Calculated properties

RPBE//r2SCAN+rVV10 gives the reaction Si-H* + Ta(NtBu)(NEt2)3 → Si-Ta(NtBu)(NEt2)2* + HNEt2 (ligand exchange on a hydrogen-ended surface) on Si(100)-(2×1) with a monolayer of hydrogen (one H on every dimerized Si) (1.18 nm² cell) (remark: not checked against measurements) an E(pre-reaction complex) − E(surface) − E(gas-phase reactant) of 0.53 eV, an energy of the separated products relative to the separated reactants of 0.88 eV, a reaction energy from separated reactants to separated products at the most favorable site found of 0.51 eV, a reaction energy from isolated reactants to adsorbed products (before desorption) of 1.95 eV and a desorption energy of the gas-phase product of -1.07 eV.
rev-vdW-DF2//r2SCAN+rVV10 predicts that the reaction O-H* + ZrCp(NMe2)3 → O-Zr(C5H5)(NMe2)2* + HNMe2 (first ligand exchange) on hydroxylated α-Al2O3 ((0001)) with surface densities of 5.1 terminal and 5.1 bridging OH per nm² (1.37 nm² cell) (remark: not checked against measurements) has an adsorption energy before reaction, E(adsorbed) − E(separated) of -1.35 eV and a reaction energy at the most stable site found, from separated reactants to separated products of -1.60 eV.